First-principles data

When Ta replacing Ti in Al1 Mn1 Pt1 Ti1 (F-43m, no. 216) (1 in 8) is calculated with GGA-PBEsol, the substitution energy is 1.16 eV.

We ran PET-OMat-S (machine-learned potential) on Fe replacing Rh (site 2 of 2) in P2 Rh2 Sr1 (P3_221, no. 154) (1 in 12) and found that its substitution energy is 0.49 eV.

When W substituting for Mo in MoPt2 (Cmcm) (1 in 12) is calculated with r²SCAN+SOC (remark: doubtful: it includes the strain energy of another functional's geometry), the substitution energy is 0.12 eV.

We ran r²SCAN+D3(BJ) on Te replacing S in Ag2 Ca1 Ga1 S4 (I-42m, no. 121) (1 in 16) (remark: doubtful: it includes the strain energy of another functional's geometry) and found that its substitution energy is 0.98 eV.

When Hf replacing Ti (13-fold site) in Ir1 Ti4 Zr1 (C2/m, no. 12) (1 in 24) is calculated with r²SCAN, the substitution energy is 0.36 eV.

We ran r²SCAN+rVV10 on Fe substituting for Cu (site 2 of 2) in Ni2Ag2Cu2Al9 (P3m1) (1 in 6) and found that its substitution energy is -0.27 eV.

We ran GGA-PBEsol on Au substituting for Mn in Heusler Co2MnGa (Fm-3m) (1 in 8) and found that its substitution energy is 1.35 eV.

We ran PET-OMat-S (machine-learned potential) on Pd replacing Si in Heusler MnFe2Si (1 in 8) and found that its substitution energy is 3.20 eV.